PET-OMAD-S+D3(BJ) (machine-learned potential) run on Al2AsSb (P3m1), ε_[1-100] = +1%, uniaxial finished: minimum optical phonon frequency ω_min at the Γ point (imaginary modes negative) = 38.58 1/cm
PW91 run on Sc2BN3 (P-3m1) finished: minimum optical phonon frequency ω_min at the Γ point (imaginary modes negative) = -510.3 1/cm
GGA-PBE run on Mg4ZnO5 (I4/m) finished: minimum optical phonon frequency ω_min at the Γ point (imaginary modes negative) = 184.5 1/cm
WC run on InGaSb2 (P3m1), biaxial ε_∥ = +2%, (0001) plane finished: minimum optical phonon frequency ω_min at the Γ point (imaginary modes negative) = 33.18 1/cm